Computed values

Calculations on the reaction Mo(C6H6)2* → Mo(cyclo[CCHCHCHCHCH])(C6H6)* + H* on Mo(110) precovered with 11.4 O per nm² (1.75 nm² surface supercell) with optB88-vdW//rev-vdW-DF2 (remark: the same calculation in rev-vdW-DF2 missed its lab check on clean surfaces' barriers; the layer has a lower arrangement that the search missed; the barrier may be too high, as the path starts above the reactants' lowest state; the layer rearranges into a higher form than its reference, and a lower one may exist) yield an apparent activation energy relative to the gas-phase reactant of -0.67 eV.
With scalar-relativistic Hartree-Fock, we obtain for a pair of neutral Ti and Cu atoms in vacuum (lowest electronic state found, head-on collision, vs. center-of-mass energy) (remark: not checked against measurements) a minimum interatomic separation R_min in a collision at 3 eV of 1.872 Å, a minimum interatomic separation R_min in a collision at 10 eV of 1.515 Å, a minimum interatomic separation R_min in a collision at 30 eV of 1.217 Å, a minimum interatomic separation R_min in a collision at 100 eV of 0.940 Å, a minimum interatomic separation R_min in a collision at 300 eV of 0.712 Å and a minimum interatomic separation R_min in a collision at 1000 eV of 0.516 Å.